First-principles data

## a-Si3N4 with an areal density of 4.3 per nm² for NH2 and 4.3 per nm² for NH, reaction N-H* + Ru(tmm)(CO)3 → N-Ru(CO)3(tmm·H)* (Ru(tmm)(CO)3 = tricarbonyl(trimethylenemethane)ruthenium) at a full inhibitor layer of butyltrihydroxysilane (bound by Si(nBu)(OH)3 + NH2* → SiC4H11O3* + NH3; 3.4 per nm²), surface cell area 1.16 nm², p = 10 Pa
transition-state theory on rev-vdW-DF2//r2SCAN+rVV10 results
remark: not checked against measurements; from a constrained structure, not a true saddle; its edge-sharing tetrahedra may be unusually reactive; one patch of a glass that a learned potential made; the slab has a lower form; with estimated vibrations
log10 of the forward rate constant from the adsorbed state (s⁻¹) at 250 °C: -30.7

## Ge–Sn bond oxidation by peracetic acid in water (GeF3–SnH3 cluster model of GeSn), explicit solvation by 3 extra H2O, etchant conc. 1 M, nonconcerted oxidation, alternate mechanism to the lowest found
ωB97M-V/SMD//B3LYP-D4 results
remark: this method missed its lab check; rough, as a constrained structure stands in for a saddle
largest free energy barrier at 25 °C measured from the reactants or any preceding minimum: 82.4 kJ/mol

## H-terminated Si0.5Ge0.5(100)-(2×1) with one H per dimer atom, etch step (*Ge)2(*GeH)Si(OH) + H2O(g) + H2O(g) → (*Ge)(*GeH)Si(OH)2 + *GeH + H2O(g) (H2O breaking the Si-Ge back bond, with a second H2O as the proton's relay), at the Si atom initially bonded to one O (1.66 Å) and three Ge (2.39, 2.39, 2.46 Å), 2.39 Å bond cleaved, 1.22 nm² surface cell
r2SCAN+rVV10 results
remark: one random arrangement of the alloy
outward dipole moment of the cell at the TS relative to the unreacted surface: 0.24 e Å
q_Hirshfeld(reacting Ge, TS): -0.07 e
q_Hirshfeld(reacting Si, TS): 0.29 e
change in supercell dipole along the outward surface normal, from the pre-reaction surface to the post-reaction surface free of gaseous products: -0.01 e Å

## Ga2O3 in the amorphous phase, metal with a share of the trapped electrons at an O vacancy holding one H (charge -1; with two electrons trapped on metals)
r²SCAN results
remark: such values missed their lab check; a learned potential made the glass; some sites include a lasting rearrangement of the glass; most sites are probably less stable than at charge +1
magnitude of the ⁷¹Ga quadrupole coupling constant C_Q, averaged over 22 sites where the metal is Ga: 25.8 MHz
magnitude of the weakest ⁷¹Ga NMR quadrupolar coupling C_Q among 22 such Ga sites: 15.6 MHz
⁷¹Ga nuclear quadrupole coupling constant C_Q (largest absolute value, 22 sites with Ga in that position): 39.0 MHz
site-to-site variation (1σ) in the magnitude of the ⁷¹Ga nuclear quadrupole coupling constant C_Q among 22 gallium sites: 5.8 MHz

## α-Al, diffusion of interstitial nitrogen, path: the lowest for long-range travel
PBEsol results
remark: a doubtful electronic state; this method missed its lab check
Em(ΔV/V0 = -1.5%, hydrostatic strain): 0.894 eV
Em(ΔV/V0 = +1.5%, hydrostatic strain): 0.904 eV
lowest migration barrier over all orientations under -2% biaxial strain in the (111) plane: 0.857 eV
lowest migration barrier over all orientations under +2% biaxial strain in the (111) plane: 0.878 eV
activation energy for migration in the most favorable orientation, uniaxially stressed along [100] to -1% strain: 0.858 eV
activation energy for migration in the most favorable orientation, uniaxially stressed along [100] to +1% strain: 0.879 eV

## isomerization of the cyclic adsorbate cyclo[C(CH2CH3)(O)CCCHCH]* to ring-opened CH3CH2C(C)(O)CHCHC* on Rh(211)
r2SCAN+rVV10//rev-vdW-DF2 results
remark: the same calculation in rev-vdW-DF2 missed its lab check; the slab's lower magnetic state isn't used
energy barrier for the surface reaction from the adsorbed initial state: 0.49 eV

## SiH4 adsorbed at the bare (10-10) facet of AlN, adsorbed as the whole molecule, 1.08 per square nanometre
r2SCAN+rVV10 results
remark: not checked against measurements; at best metastable, as a reacted form is lower in r2SCAN+rVV10
binding energy to the surface (negative if bound): -0.58 eV

## charge-compensated Gd/Sc co-doped polar orthorhombic Hf0.5Zr0.5O2 (Pca2_1) with Gd on 3.12% and Sc on 3.12% of cation sites and vacancies on 1.56% of O sites, no applied stress, random alloy modelled by one Hf15Zr15GdScO63 SQS, single-domain, axis convention: 1 the longest axis, 3 parallel to P on the fluorite-referenced branch
LDA results
remark: not checked against measurements
elastic stiffness coefficient c11 (Voigt notation): 397 GPa
elastic stiffness coefficient c22 (Voigt notation): 393 GPa
elastic stiffness coefficient c33 (Voigt notation): 385 GPa
elastic stiffness coefficient c23 (Voigt notation): 133 GPa
elastic stiffness coefficient c13 (Voigt notation): 134 GPa
elastic stiffness coefficient c12 (Voigt notation): 166 GPa

## an extra Rh atom in amorphous Ta4N, relaxed from the largest voids, mean over sites
PBEsol on r2SCAN geometries results
remark: not checked against measurements; a learned potential made the glass
incorporation energy with respect to bulk Rh: -1.11 eV

## In2O3 in the amorphous phase, O atom (bonded to 4 In; to 3 In without the defect; 3.38 Å from the defect) at an O vacancy holding one H (charge -1; as H on metal; the missing O was bonded to 3 In; nearest metals In at 1.8 Å, In at 1.9 Å, In at 2.2 Å, In at 3.5 Å and In at 3.5 Å)
r²SCAN results
remark: such values missed their lab check; a learned potential made the glass; it may ionize in a larger cell; metals trap two of the electrons, and in HSE06 such forms are almost never as stable as charge +1; the sign means little, as η is near 1
¹⁷O quadrupole coupling constant (C_Q): -2.34 MHz
η (EFG): 0.90

## the aqueous cleavage of the Si-Ge bond of SiH2(OH)-Ge(GeH3)3 (a cluster model of SiGe) by OH⁻, 3 further explicit waters, etchant at 1 mol/L, an alternative to the lowest path found, direct path with no adduct
PBE0-D3(BJ)/SMD//B3LYP-D4 results
remark: this method missed its lab check; ωB97M-V's barriers for Ge and SiGe are far above those from measured etch rates
largest free energy barrier at 25 °C measured from the reactants or any preceding minimum: 66.0 kJ/mol

## 2H-WS2 (P63/mmc), chlorine-for-sulfur substitution (Cl_S), 2H polytype, at the measured lattice, charge +1, atom: W with 5 S at 2.39 to 2.40 Å and 1 Cl at 2.47 Å, 2.5 Å from the defect
r²SCAN results
QTAIM atomic charge of W in the ground state: 1.35 e
shift in the QTAIM atomic charge of W from its value in the defect-free crystal: -0.01 e